First-principles data

crystal & symmetry & system & method & result \\
\hline
ordered SnS$_{0.5}$Se$_{1.5}$ & Pm & - & HSE06@PBE & calculated lowest direct bandgap 1.341 eV \\
ordered HfSe$_{0.25}$S$_{1.75}$ & - & 2D sheet & DFT-PBEsol & electron affinity (EA) 5.24 eV \\